* H-adatom-decorated Y_Mo in isolated 1L 2H-MoS2: dielectric-dependent range-separated hybrid r²SCAN (remark: the same atoms are lower as another defect; such values missed their lab check) (0/+) charge transition level above the VBM 0.41 eV, (0/+) charge transition level below the CBM 2.34 eV, (+1/0) charge transition level relative to the vacuum level -6.25 eV, (-/0) charge transition level above the VBM 1.30 eV, (-/0) charge transition level below the CBM 1.45 eV, (0/-1) charge transition level relative to the vacuum level -5.36 eV
* InAl3P4 (P-43m, cubic), interstitial N (N_i), an ordered alloy: hybrid DFT (HSE06) (remark: a lower state may be missing; the host's gap may be too narrow; this method missed its lab check) (0/+) charge transition level above the VBM 0.75 eV, (0/+) charge transition level below the CBM 1.65 eV, (-/0) charge transition level above the VBM 1.34 eV, (-/0) charge transition level below the CBM 1.06 eV
* La on Mo's site in free-standing monolayer 2H-MoTe2: dielectric-dependent range-separated hybrid r²SCAN (remark: such values missed their lab check) (-/0) charge transition level above the VBM 0.95 eV, (-/0) charge transition level below the CBM 0.95 eV, (0/-1) charge transition level relative to the vacuum level -4.45 eV, (2-/-) charge transition level above the VBM 1.55 eV, (2-/-) charge transition level below the CBM 0.36 eV, (-1/-2) charge transition level relative to the vacuum level -3.85 eV
* rhombohedral Bi2Te3 (R-3m), interstitial Mo: r²SCAN+rVV10 with HSE06 band edges (remark: a lower state may be missing; spin-orbit coupling matters here, and is left out; less sure for a partly filled d or f shell; this method missed its lab check) (+/3+) charge transition level above the VBM 0.77 eV, (+/3+) charge transition level below the CBM 0.08 eV
* baddeleyite-type hafnium(IV) oxide, Sc-vacancy pair (Sc_Hf–V_O), on the O site with 4 Hf neighbours at a mean 2.20 Å, net spin 1 μB at charge 0 and 0 μB at charge -1, in a metastable form at charge 0: DD-r²SCAN (-/0) charge transition level above the VBM 4.51 eV, (-/0) charge transition level below the CBM 2.07 eV
* InAl3As4 (P-43m, cubic), substitutional P on the Al site (P_Al), an ordered alloy: hybrid DFT (HSE06) (remark: a charge may not be stable) (2-/-) charge transition level above the VBM 2.10 eV, (2-/-) charge transition level below the CBM 0.05 eV
* Zn4SeS3 (P-43m, cubic), substitutional Br on the Se site (Br_Se), an ordered alloy: r²SCAN with HSE06 band edges + a hydrogenic model with r²SCAN's band mass (remark: the host's gap may be too narrow; this method missed its lab check) (0/+) charge transition level above the VBM 3.00 eV, (0/+) charge transition level below the CBM 0.03 eV
* diamond cubic elemental silicon (Fd-3m, cubic), Au-Se pair (Au_Si–Se_Si), net spin 1 μB at charge 0 and 0 μB at charge -1: hybrid DFT (HSE06) (-/0) charge transition level above the VBM 0.97 eV, (-/0) charge transition level below the CBM 0.17 eV
* tetragonal zirconium(IV) oxide, substitutional Co on the Zr site (Co_Zr): r²SCAN with HSE06 band edges (remark: less sure for a partly filled d or f shell; a charge may not be stable; a lower state may be missing; an unsure finite-size correction; the host's gap may be too narrow; this method missed its lab check) (5-/4-) charge transition level above the VBM 5.71 eV, (5-/4-) charge transition level below the CBM 0.00 eV
* Sn_i in amorphous Zr2Al2O7, mean over cells' lowest sites: HSE06 on r²SCAN geometries (remark: not checked against measurements; a learned potential made the glass; charge or spin leaves the guest in some cells; a charge between them is left out, as it didn't stay on the guest) (0/2+) charge transition level above the VBM 3.88 eV
* Bi3SbTe6 (R-3m, rhombohedral), substitutional As on the Te site (As_Te), an ordered alloy, on the 6c site with 3 Bi neighbours at a mean 3.07 Å: HSE06 + a hydrogenic model with r²SCAN's band mass (remark: spin-orbit coupling matters here, and is left out; this method missed its lab check) (-/0) charge transition level above the VBM 0.00 eV, (-/0) charge transition level below the CBM 0.72 eV
* alpha-aluminum(III) oxide (R-3c, rhombohedral), Mg-vacancy pair (Mg_Al–V_Al), in its lowest form at each charge: hybrid DFT (HSE06) (remark: the pair may not be bound; not checked against measurements) (3-/2-) charge transition level above the VBM 1.85 eV, d(ET − EV)/dp, -2/-3 level 8 meV/GPa, rate of change with pressure of EC − ET for the (-2/-3) level 43 meV/GPa